Computed values

titanium tantalum niobium carbide (Ti₂Ta₂Nb₂C₃) (C2/m), uniaxially strained by -1.5% along [100] by SevenNet-0 (machine-learned potential) => volume per atom 14 Å3/atom
intermetallic Co₃PdNi₄ (C2/m), biaxially strained by +2% in the (100) plane by GGA-PBEsol => unit cell dimension a 7.825 Å, b 3.569 Å, cell length c 7.166 Å, density 9.647 g/cm^3, average nearest-neighbor distance 2.430 Å, shortest Pd–X distance (X in the first shell) 2.520 Å
intermetallic Ti₂AgAl₃ (P6₃/mmc) by vdW-DF-C09 (remark: doubtful: it includes the strain energy of another functional's geometry) => formation enthalpy -0.3 eV atom⁻¹
tin copper sulfide (Sn₂Cu₅S₇) (C2), biaxially strained by +2.4% in the (100) plane by LDA => DOS near EF (about ±0.4 eV) 0.388 states/eV per atom